We ran TM on AgAu$_3$Ca$_2$Ge$_2$S$_4$Se$_4$ (P2, #3) and found that its orientationally averaged effective hole mass (harmonic average) is 0.645 mₑ.
We ran rev-vdW-DF2 on Se$_2$Zr (Pca2$_1$, #29) and found that its orientationally averaged effective hole mass (harmonic average) is 0.297 mₑ.
We ran rSCAN on Ge$_3$Se$_3$SnTe (Cm, #8) (remark: doubtful) and found that its orientationally averaged effective hole mass (harmonic average) is 0.245 mₑ.
We ran vdW-DF-cx+SOC on H$_6$MnNa$_2$ (Fm$\bar{3}$m, #225) (remark: doubtful) and found that its orientationally averaged effective hole mass (harmonic average) is 1.031 mₑ.
We ran r2SCAN+D3(BJ)-ATM on Cd$_2$HgSe$_2$Te (Cm, #8) and found that its orientationally averaged effective hole mass (harmonic average) is 0.122 mₑ.
We ran optB86b-vdW on Cl$_2$PRh (P3m1, #156) and found that its orientationally averaged effective hole mass (harmonic average) is 1.404 mₑ.
We ran DFT (LDA) on Cs$_2$H$_2$Pd (Pnnm, #58) and found that its orientationally averaged effective hole mass (harmonic average) is 1.599 mₑ.
We ran optB88-vdW on an atomically thin sheet of CdPb$_3$SSe$_3$ (Imm2, #44) (1-layer) and found that its orientationally averaged effective hole mass (harmonic average) is 0.383 mₑ.
When Bi$_2$Sb$_2$SeTe$_5$ (P2/m, #10) is calculated with r2SCAN+D3(BJ), the orientationally averaged effective hole mass (harmonic average) is 0.118 mₑ, the median optical transition energy is 2.062 eV and the E$_{mix}$ (ref. Sb$_4$SeTe$_5$ and Bi$_4$SeTe$_5$, both P2/m) is 4.883 meV/atom.
When Ge$_3$O$_8$Si (P2$_1$2$_1$2, #18) is calculated with DFT-PBEsol, the orientationally averaged effective hole mass (harmonic average) is 2.923 mₑ and the E$_{mix}$ (ref. SiO$_2$ and GeO$_2$, both P212121) is 9.467 meV/atom.
When CsPbInBr4Cl2 (C2) is calculated with DFT-r2SCAN, the orientationally averaged effective hole mass (harmonic average) is 4.435 mₑ and the E$_{mix}$ (ref. CsPbInCl$_6$ and CsPbInBr$_6$, both P312) is -1.537 meV/atom.
When Cs$_2$PbSn$_2$Te$_4$ (C2/m, #12) is calculated with r2SCAN+rVV10, the orientationally averaged effective hole mass (harmonic average) is 0.490 mₑ.
We ran DFT-PBEsol on Al$_2$BiO$_6$Y (Cm, #8) and found that its orientationally averaged effective hole mass (harmonic average) is 1.465 mₑ.
We ran DFT-r2SCAN on MgGeSbAs (I212121) and found that its orientationally averaged effective hole mass (harmonic average) is 0.146 mₑ and its E$_{mix}$ (ref. MgGeAs$_2$ and MgGeSb$_2$, both I$\bar{4}$2d) is 24.34 meV/atom.
We ran r2SCAN+rVV10 on an atomically thin sheet of I$_6$Mg$_2$V (C2/m, #12) (1-layer) and found that its orientationally averaged effective hole mass (harmonic average) is 3.751 mₑ and its highest spin magnetic moment among all atomic sites is 2.791 μB.
We ran DFT-PBEsol on AuBa$_2$P (R3m, #160) (remark: doubtful) and found that its orientationally averaged effective hole mass (harmonic average) is 1.911 mₑ.
When AgCs$_2$F$_6$Rh (Fm$\bar{3}$m, #225) is calculated with MS1 (remark: doubtful), the orientationally averaged effective hole mass (harmonic average) is 7.756 mₑ.
When CdSTe$_2$Zn$_2$ (P3m1, #156) is calculated with r2SCAN+SOC, the orientationally averaged effective hole mass (harmonic average) is 0.210 mₑ.
When Ag$_2$F$_4$Pd (P2$_1$/c, #14) is calculated with DFT-r2SCAN (remark: doubtful), the orientationally averaged effective hole mass (harmonic average) is 1.856 mₑ.
When N$_2$STe$_2$Y$_4$ (C2/m, #12) is calculated with MS1, the orientationally averaged effective hole mass (harmonic average) is 0.382 mₑ.
We ran DFT-PBEsol on BiMgPSr$_2$ (Cmc2$_1$, #36) and found that its orientationally averaged effective hole mass (harmonic average) is 0.240 mₑ, its shear modulus (VRH average) is 23.27 GPa, its Young's modulus (Voigt–Reuss–Hill average) is 57.89 GPa, its frequency of the highest optical mode at Γ in the computed cell is 281.9 cm⁻¹, its E$_{mix}$ (ref. Sr$_2$MgBi$_2$ and Sr$_2$MgP$_2$, both Cmc21) is 7.806 meV/atom and its Hill-averaged Poisson ratio is 0.244.
When CsK$_3$N$_8$V$_4$ (P$\bar{4}$m2, #115) is calculated with OFR2 (remark: doubtful), the orientationally averaged effective hole mass (harmonic average) is 0.273 mₑ.
When Ga2Te5 (C2/m) is calculated with r2SCAN+D3(BJ), the orientationally averaged effective hole mass (harmonic average) is 0.296 mₑ.
We ran DFT (LDA) on AgCuLi$_{10}$O$_8$ (C2/m, #12) (remark: doubtful) and found that its orientationally averaged effective hole mass (harmonic average) is 3.885 mₑ.
When Al$_4$S$_3$SeTe$_2$ (Cm, #8) is calculated with DFT-PBEsol (remark: doubtful), the orientationally averaged effective hole mass (harmonic average) is 1.677 mₑ.
We ran WC on Ba$_2$Ga$_2$O$_5$ (C2/m, #12) (remark: doubtful) and found that its orientationally averaged effective hole mass (harmonic average) is 1.275 mₑ.
When an atomically thin sheet of In$_2$Te$_5$(II) (3-layer slab) is calculated with r2SCAN+D3(BJ) (remark: doubtful: the cells may differ in a second way, such as a distortion that only some of them made, so their differences needn't come from the stated change), the orientationally averaged effective hole mass (harmonic average) is 0.518 mₑ.
When AtH$_4$N (P$\bar{4}$3m, #215) is calculated with SG4, the orientationally averaged effective hole mass (harmonic average) is 0.778 mₑ.
We ran DFT (LDA) on Al$_5$GaP$_6$Si$_6$ (Cm, #8) and found that its orientationally averaged effective hole mass (harmonic average) is 0.303 mₑ.
When Ba$_2$O$_{15}$Sr$_3$Ta$_4$ (P3m1, #156) is calculated with DFT-PBEsol, the orientationally averaged effective hole mass (harmonic average) is 1.512 mₑ.
We ran DFT-r2SCAN on monoclinic Pb3 S1 Se1 Te1 (P21/m, no. 11) and found that its orientationally averaged effective hole mass (harmonic average) is 0.465 mₑ.
When AlIrMgZr (F$\bar{4}$3m, #216) is calculated with DFT-r2SCAN, the orientationally averaged effective hole mass (harmonic average) is 0.602 mₑ.